## HfCoAl in P31m, Ru substituting for Co (9-fold site), 1 in 9
MS-B86bl results
remark: doubtful: it includes the strain energy of another functional's geometry
ΔE_sub: -0.18 eV